Computed values

amorphous SiO2 with 4.1 F atoms/nm², C atom (bonded to N and 3 C; one of 2 alike) of intact adsorbed Mo(NtBu)2(NMe2)2, at a coverage of 0.69/nm² by PBEsol ΔSCF on r2SCAN+rVV10 geometries (remark: not checked against measurements; one small patch, and a learned potential made the glass; the surface is metastable, as it has a lower form) → core-level C 1s binding-energy shift (relative to C bonded to N and 3 C in gaseous Mo(NtBu)2(NMe2)2) 0.72 eV
amorphous HfO2 with 6.7 F per nm², C atom (bonded to 2 H, C and Al; C-C 1.54 Å, C-Al 2.01 Å) of intact adsorbed AlEt3, coverage 0.84 per nm² by r2SCAN ΔSCF on r2SCAN+rVV10 geometries (remark: not checked against measurements; one small patch, and a learned potential made the glass; the surface is metastable, as it has a lower form) → binding-energy shift ΔEB of the C 1s level relative to C with 2 H, C and Al as neighbors in gaseous Et3Al -0.51 eV, C 1s initial-state shift vs. C bonded to 2 H, C and Al in gas-phase AlEt3 0.82 eV, ΔBE_FS of C 1s relative to C bonded to 2 H, C and Al in gaseous TEAl -1.33 eV